Calculated properties

r²SCAN run on Hf8Al(001) surface (I4/mmm), 6.4 Å film finished: WF = 3.8 eV
GGA-PBEsol run on CaRuGa2(100) surface (Pnma), 3.7 Å film finished: WF = 3.8 eV
GGA-PBEsol run on Sc2Mn2Ga2C(010) surface (C2/m), 6.6 Å film finished: WF = 3.7 eV
GGA-PBEsol run on CaHfIr(100) surface (P4/nmm), 9.0 Å film finished: WF = 3.3 eV